Calculated properties

PBEsol run on Pb2Mo6Nb6SiGe [R3, No. 146] finished: formation energy per atom = -0.1 eV atom⁻¹
r2SCAN+SOC run on NbAlCN [P3m1, No. 156], (11-20) face, film thickness 9.7 Å (remark: doubtful: it includes the strain energy of another functional's geometry) finished: γ_surf = 1.6 J/m^2
MS-B86bl run on Cd2Hg2SeTe3 [Pmm2], neutral Te vacancy (site 2 of 2), 32-atom cell, from the pure elements (remark: doubtful: it includes the strain energy of another functional's geometry) finished: defect formation energy = 1.8 eV
PBEsol run on AlGaN2 [P3m1], neutral N vacancy (next to 1 Al and 3 Ga), 32-atom cell (remark: doubtful) finished: net spin magnetization integrated over the cell = 0.121 μ_B, max. atomic spin moment ms = 0.016 μ_B
HSE06 run on Cs2NaAs [P63/mmc] finished: formation energy per atom = -0.4 eV atom⁻¹
PBEsol run on Pt3CaB [P-31m, No. 162], neutral interstitial B (B_{i}), periodic cell with 30 atoms finished: density of states N(E) averaged over approximately EF ± 0.4 eV = 0.325 states/eV per atom
r2SCAN run on InHgTlBr5Cl [P1, No. 1] finished: direction-averaged hole mass mh (harmonic mean) = 0.930 m_e, shear modulus (VRH average) = 3.98 GPa, VRH Young's modulus = 10.92 GPa, Hill-averaged Poisson ratio = 0.371, polycrystalline longitudinal sound velocity = 1.951 km/s, transverse wave speed cT in a polycrystalline solid = 0.884 km/s
PBEsol run on Ga3Nb5 [I4/mcm, No. 140], (101) face, film thickness 6.8 Å finished: electron work function = 4.0 eV
HSE06 run on Hf2ZnC [Cmcm], (001) surface, 4.5 Å film finished: calculated energy band gap = 0.0 eV
HISS+SOC run on CaKBrI2 [P21/m, No. 11], (010) face, film thickness 9.2 Å finished: ionisation energy = 6.9 eV
r2SCAN run on delta-Pd2Al3 [P-3m1], (10-10) surface, 18.2 Å film finished: average distance from each atom to its closest neighbor = 2.512 Å, film thickness (nucleus to nucleus) = 16.85 Å, minimum nearest-neighbour distance = 2.446 Å
MACE-MPA-0 (machine-learned potential) run on VMnAl2 [P4/mmm], Ni substituting for Mn, 1 in 8 finished: substitution energy = -0.3 eV
PBEsol run on MgCs2I4 [I4/mmm, No. 139] finished: average volume per atom = 45 Å3/atom
rev-vdW-DF2 run on Pb5Sn3Ru [Amm2, No. 38] finished: calculated energy band gap = 0.0 eV
HSEsol run on Cd2HgZn2S5 [Cm], (010) surface, 4.0 Å film finished: calculated min. direct gap = 3.024 eV
BLYP run on CoLaBN [P4/nmm, No. 129] finished: density of states N(E) averaged over approximately EF ± 0.2 eV = 0.235 states/eV per atom